Au<sub>2</sub>Nb<sub>3</sub>Zr<sub>3</sub> in R32
functional: optB88-vdW
remark: doubtful: it includes the strain energy of another functional's geometry
energy of mixing from Nb3Au and Zr3Au in the Pm-3n structure: -27.75 meV/atom